Calculated properties

Q: What does SevenNet-0 (machine-learned potential) give for In5Bi3 (I4/mcm, No. 140) (+0.75% [110] uniaxial strain)?
A: The ΔE vs. the undeformed cell is 0.023 meV atom⁻¹ and the uniaxial stress (tension positive) is 0.047 GPa.

Task: estimate the DFT-LDA result for ordered In0.5Ga0.5Sb (P3m1, No. 156) (biaxially strained by -3.6% in the (10-10) plane).
Answer: ΔE vs. the undeformed cell 25.85 meV atom⁻¹ and direction-averaged in-plane stress σip (positive for tension) -3.799 GPa

Task: estimate the SevenNet-l3i5+D3(BJ) (machine-learned potential) result for PbCd4S4Se (I-4m2, No. 119) (biaxially strained by -3% in the (100) plane).
Answer: ΔE vs. the undeformed cell 8.513 meV atom⁻¹ and direction-averaged in-plane stress σip (positive for tension) -1.552 GPa

Q: What does DFT (PBE) give for wurtzite InAs (P63mc) (-4.5% biaxial strain in the (0001) plane, other dimensions held)?
A: The ΔE vs. the undeformed cell is 49.83 meV atom⁻¹ and the direction-averaged in-plane stress σip (positive for tension) is -6.598 GPa.

Task: estimate the SevenNet-0 (machine-learned potential) result for KBiHf2O6 (Pmm2, No. 25) (-1.5% [010] uniaxial strain).
Answer: ΔE vs. the undeformed cell 1.794 meV atom⁻¹ and uniaxial stress (tension positive) -2.661 GPa

Q: What does DFT (PBE) give for ZrTiSi4 (F222) (+2.4% biaxial strain in the (001) plane) (remark: doubtful)?
A: The ΔE vs. the undeformed cell is 14.52 meV atom⁻¹.

Task: estimate the r2SCAN meta-GGA result for InScO3 (P3m1) (+1.2% biaxial strain in the (11-20) plane).
Answer: ΔE vs. the undeformed cell 1.906 meV atom⁻¹ and direction-averaged in-plane stress σip (positive for tension) 2.412 GPa

Task: estimate the PET-OMat-S (machine-learned potential) result for ordered Ge1.5Si1.5N4 (R3, No. 146) (biaxially strained by +1% in the (10-10) plane).
Answer: ΔE vs. the undeformed cell 2.888 meV atom⁻¹ and direction-averaged in-plane stress σip (positive for tension) 4.283 GPa

Task: estimate the MACE-MPA-0 (machine-learned potential) result for NbTi3C4 (R-3m, No. 166) (biaxially strained by -1% in the (0001) plane).
Answer: ΔE vs. the undeformed cell 3.739 meV atom⁻¹ and direction-averaged in-plane stress σip (positive for tension) -5.840 GPa

Q: What does DFT (PBE) give for HfO2 (P42/nmc) (+1% biaxial strain in the (001) plane)?
A: The ΔE vs. the undeformed cell is 3.710 meV atom⁻¹ and the direction-averaged in-plane stress σip (positive for tension) is 5.483 GPa.

Q: What does SevenNet-l3i5+D3(BJ) (machine-learned potential) give for BST50 (Fm-3m, No. 225) ([001]–[110] shear strain: +2.25%)?
A: The ΔE vs. the undeformed cell is 2.131 meV atom⁻¹ and the τ is 2.440 GPa.

Task: estimate the DFT (PBEsol) result for KLaTi2O6 (Amm2, No. 38) (biaxially strained by -0.5% in the (001) plane).
Answer: ΔE vs. the undeformed cell 0.730 meV atom⁻¹ and direction-averaged in-plane stress σip (positive for tension) -1.976 GPa

Q: What does PET-OMat-S+D3(BJ) (machine-learned potential) give for In3Ga5Te3Se5 (P3m1) (+3% biaxial strain in the (0001) plane)?
A: The ΔE vs. the undeformed cell is 12.46 meV atom⁻¹ and the direction-averaged in-plane stress σip (positive for tension) is 2.237 GPa.

Q: What does MACE-MPA-0 (machine-learned potential) give for nickel dioxide (Fd-3m, No. 227) (biaxially strained by -3% in the (001) plane)?
A: The ΔE vs. the undeformed cell is 11.80 meV atom⁻¹ and the direction-averaged in-plane stress σip (positive for tension) is -5.366 GPa.

Q: What does GFN1-xTB (tight binding) give for a sheet of tungsten disulfide (in-plane strain: +3%, biaxial)?
A: The ΔE vs. the undeformed cell is 22.04 meV atom⁻¹ and the avg. in-plane σ2D (tension > 0) is 3.741 N/m.

Q: What does PET-OMat-S (machine-learned potential) give for BaCuF4 (Cmc21, No. 36) (-1% [100] uniaxial strain)?
A: The ΔE vs. the undeformed cell is 0.120 meV atom⁻¹ and the uniaxial stress (tension positive) is -0.254 GPa.

Q: What does MACE-MPA-0+D3(BJ) (machine-learned potential) give for InAl2As3 (C222, No. 21) (+1.6% [010] uniaxial strain)?
A: The ΔE vs. the undeformed cell is 0.819 meV atom⁻¹ and the uniaxial stress (tension positive) is 0.683 GPa.

Q: What does non-SCC DFTB (tight binding) give for silica (Fd-3m, No. 227) (biaxially strained by +0.5% in the (111) plane)?
A: The ΔE vs. the undeformed cell is 0.745 meV atom⁻¹ and the direction-averaged in-plane stress σip (positive for tension) is 1.470 GPa.

Task: estimate the DFT (PBEsol) result for Sc2GaAlO6 (Cm, No. 8) (-1.5% [100] uniaxial strain).
Answer: ΔE vs. the undeformed cell 1.101 meV atom⁻¹ and uniaxial stress (tension positive) -1.865 GPa

Q: What does PBEsol+D3(BJ) give for Bi2Te2S (R-3m, No. 166) (biaxially strained by +3.6% in the (0001) plane)?
A: The ΔE vs. the undeformed cell is 17.04 meV atom⁻¹ and the direction-averaged in-plane stress σip (positive for tension) is 2.504 GPa.

Q: What does EAM (force field) give for CsCl-type MgPd (Pm-3m, No. 221) (+3% axial strain along [001] at fixed cross-section)?
A: The ΔE vs. the undeformed cell is 4.259 meV atom⁻¹ and the uniaxial stress (tension positive) is 2.406 GPa.

Task: estimate the GFN1-xTB (tight binding) result for ordered Mo0.25W0.75S2 (Imm2, No. 44) (biaxially strained by -2% in the (010) plane).
Answer: ΔE vs. the undeformed cell 10.02 meV atom⁻¹ and direction-averaged in-plane stress σip (positive for tension) -4.825 GPa

Q: What does MACE-MPA-0 (machine-learned potential) give for Ti2SiGe (Pmmm) (-2% uniaxial strain along [001])?
A: The ΔE vs. the undeformed cell is 1.428 meV atom⁻¹ and the uniaxial stress (tension positive) is -1.413 GPa.

Task: estimate the DFT (PBEsol) result for Ru5Cu2Al7 (P4/mmm) (+1.6% biaxial strain in the (001) plane).
Answer: ΔE vs. the undeformed cell 6.684 meV atom⁻¹ and direction-averaged in-plane stress σip (positive for tension) 5.163 GPa

Q: What does DFT (PBE) give for W3GeSi5 (Imm2, No. 44) ([100]–[001] shear strain: +0.75%)?
A: The ΔE vs. the undeformed cell is 0.470 meV atom⁻¹ and the τ is 1.429 GPa.

Task: estimate the PBE+D3(BJ) result for HfZrSnSe6 (P3m1) (-1% biaxial strain in the (0001) plane).
Answer: ΔE vs. the undeformed cell 2.177 meV atom⁻¹ and direction-averaged in-plane stress σip (positive for tension) -1.397 GPa

Task: estimate the PET-MAD-S 1.6 (machine-learned potential) result for TiNbN2 (P4/mmm) (-1% uniaxial strain along [110]).
Answer: ΔE vs. the undeformed cell 1.724 meV atom⁻¹ and uniaxial stress (tension positive) -5.479 GPa

Task: estimate the PET-OMAD-S (machine-learned potential) result for ordered Ta0.5Nb0.5Se4 (P422, No. 89) (biaxially strained by -0.75% in the (001) plane).
Answer: ΔE vs. the undeformed cell 1.019 meV atom⁻¹ and direction-averaged in-plane stress σip (positive for tension) -1.009 GPa

Task: estimate the SevenNet-l3i5+D3(BJ) (machine-learned potential) result for GeSi5N8 (I-4) (+2% biaxial strain in the (110) plane, other dimensions held).
Answer: ΔE vs. the undeformed cell 14.13 meV atom⁻¹ and direction-averaged in-plane stress σip (positive for tension) 11.02 GPa

Task: estimate the Stillinger-Weber (force field) result for wurtzite cadmium sulphide (+2% biaxial (10-10) strain at constant perpendicular cell length).
Answer: ΔE vs. the undeformed cell 9.071 meV atom⁻¹ and direction-averaged in-plane stress σip (positive for tension) 2.824 GPa

Task: estimate the PET-OMAD-S (machine-learned potential) result for anatase TiO2 (I41/amd) (+3% biaxial strain in the (100) plane).
Answer: ΔE vs. the undeformed cell 16.55 meV atom⁻¹ and direction-averaged in-plane stress σip (positive for tension) 7.243 GPa

Task: estimate the PET-MAD-S 1.6 (machine-learned potential) result for Ru3AuAlB7 (Pm, No. 6) (biaxially strained by -2% in the (001) plane).
Answer: ΔE vs. the undeformed cell 7.085 meV atom⁻¹ and direction-averaged in-plane stress σip (positive for tension) -7.176 GPa